[r2SCAN + SOC] triclinic C16H14O2S in P-1, No. 2: hole-band spin splitting = 0.00 meV, spin-splitting parameter α of the valence band = 0.00 eV Å, conduction-band spin splitting Δc = 0.00 meV, coefficient α of the linear-in-k spin splitting in the conduction band = 0.00 eV Å